Calculated properties

magnesium rhodium phosphide (MgRh$_{6}$P$_{4}$) (P$\bar{6}$m2), spin polarisation off
functional: r2SCAN meta-GGA
calculated band-gap energy: 0.00 eV

barium copper antimonide (BaCuSb) (P$\bar{6}$m2)
functional: DFT (PBEsol)
magnetic moment: 0.00 μB per atom

BiGeAsO$_{6}$ (P312)
functional: DD-r2SCANH with spin-orbit coupling
E$_{g}$^dir − E$_{g}$ (DD-r2SCANH): 0.00 eV

LaAuPb$_{5}$ intermetallic (P4/mmm)
functional: r2SCAN meta-GGA
calculated band-gap energy: 0.00 eV